Computed values

substrate-free Hf$_{0.5}$Zr$_{0.5}$O$_{2}$ film with a thickness of 8 cation layers, cut parallel to the (011) plane of the polar Pca21 crystal, polar axis c, Hf and Zr in alternate planes, with 1 × (3 O replaced by 2 N) on each face per 37 Å² cell
functional: LDA on r2SCAN+rVV10 geometries
remark: not checked against measurements; includes the effect of the field from its faces' net charge; rough, as the bare film leaves this phase
E$_{sub}$ per 2 N replacing 3 O (bare film reference, NH$_{3}$ source, H$_{2}$O by-product, negative if favorable): 4.991 eV

t-HfO$_{2}$ (110) slab in vacuum (P42/nmc, 4 cation layers), indices for (a, b, c) = (3.6, 3.6, 5.2) Å, 2 H$_{2}$O(ads) per 26 Å² on each side
functional: HSE06 on r2SCAN+rVV10 geometries
remark: the same calculation in r2SCAN+rVV10 missed its lab check; the bare film was held to its symmetry
adsorption energy per H$_{2}$O relative to the bare film (negative if favorable): -1.815 eV